| crystal | space group | method | result |
|---|---|---|---|
| double perovskite RuGdSr2O6 | - | r²SCAN | mean phonon frequency (Sr) 125 cm-1; mean phonon frequency (Gd) 147 cm-1; mean phonon frequency (Ru) 267 cm-1; mean phonon frequency (O) 384 cm-1 |
| Ba3SiO | Pnma | r2SCAN+rVV10 | mean phonon frequency (Ba) 79 cm-1; mean phonon frequency (Si) 168 cm-1; mean phonon frequency (O) 244 cm-1 |
| rhombohedral CoO | No. 166 | r2SCAN+U | mean phonon frequency (Co) 208 cm-1; mean phonon frequency (O) 384 cm-1 |
| rhombohedral HoTlSe2 | No. 166 | r2SCAN+rVV10 | mean phonon frequency (Tl) 44 cm-1; mean phonon frequency (Ho) 102 cm-1; mean phonon frequency (Se) 132 cm-1 |
| hollandite-type MnO2 | - | r2SCAN+U | mean phonon frequency (Mn) 342 cm-1; mean phonon frequency (O) 502 cm-1 |
| trigonal Ba6N3HCl2 | No. 164 | r2SCAN+rVV10 | mean phonon frequency (Ba) 89 cm-1; mean phonon frequency (N) 236 cm-1; mean phonon frequency (H) 582 cm-1; mean phonon frequency (Cl) 130 cm-1 |
| triclinic K2Mg(H2P2O7)2·2H2O | No. 2 | r²SCAN | mean phonon frequency (K) 102 cm-1; mean phonon frequency (Mg) 324 cm-1; mean phonon frequency (H) 1631 cm-1; mean phonon frequency (P) 635 cm-1; mean phonon frequency (O) 499 cm-1 |
| triclinic WFeMn2O6 | No. 1 | r2SCAN+U | mean phonon frequency (Mn) 185 cm-1; mean phonon frequency (Fe) 195 cm-1; mean phonon frequency (W) 181 cm-1; mean phonon frequency (O) 424 cm-1 |
| orthorhombic SnSbF5 | No. 57 | r2SCAN+rVV10 | mean phonon frequency (Sn) 117 cm-1; mean phonon frequency (Sb) 158 cm-1; mean phonon frequency (F) 244 cm-1 |
| tetragonal In5AgTe8 | No. 111 | r2SCAN+rVV10 | mean phonon frequency (Ag) 78 cm-1; mean phonon frequency (In) 114 cm-1; mean phonon frequency (Te) 101 cm-1 |
| rhombohedral BiSrBa3O6 | No. 148 | r²SCAN | mean phonon frequency (Ba) 97 cm-1; mean phonon frequency (Sr) 150 cm-1; mean phonon frequency (Bi) 132 cm-1; mean phonon frequency (O) 293 cm-1 |
| trigonal MgBa2H6 | No. 164 | r²SCAN | mean phonon frequency (Ba) 91 cm-1; mean phonon frequency (Mg) 252 cm-1; mean phonon frequency (H) 823 cm-1 |